Simulation summary

HfNiAgAl (space group F4̄3m, no. 216) was studied in DFT-HSE06, where its energy of formation equals -0.2 eV/atom.